Calculated properties

With rev-vdW-DF2, we obtain for H2O adsorbed on Mo(110) precovered with 6.2 Br per nm² (1.12 nm² cell) a shortest bond from adsorbate O to surface Mo of 2.33 Å and a O-H bond length within the adsorbate of 0.98 Å.
With rev-vdW-DF2, we obtain for COOH on Si-terminated Mo5Si3(110) a shortest bond from adsorbate O to surface Mo of 2.17 Å, a shortest bond from adsorbate C to surface Mo of 2.15 Å, a longest O-C bond length within the adsorbate of 1.34 Å and a O-H bond length within the adsorbate of 0.99 Å.